Simulation summary

A sheet of nickelous oxide was studied in RPBE, where its work function equals 4.43 eV. A sheet of Hf2Sn2TeS3Se4 (-2% biaxial strain in its plane) was studied in PBE, where its work function equals 5.75 eV. A sheet of PbHfNP (both in-plane lattice constants changed by +1.5%) was studied in LDA (remark: doubtful), where its work function equals 4.86 eV. Within PBEsol, a sheet of Zr2Se3Te (in the unit cell of Mo2Se3Te) (remark: doubtful) is found to have a work function of 4.89 eV. Within LDA, a sheet of Ti2SSe3 is found to have a work function of 5.60 eV. Within PBEsol, a sheet of CrSSe (in the unit cell of VSSe) (remark: doubtful) is found to have a work function of 5.17 eV. Within PBEsol, a sheet of ReMoS4 (in the unit cell of ReMoSe4) is found to have a work function of 4.41 eV. A sheet of ZrSnTe4 (+2.4% uniaxial strain along the shortest lattice vector, other dimensions fixed) was studied in LDA, where its work function equals 5.46 eV.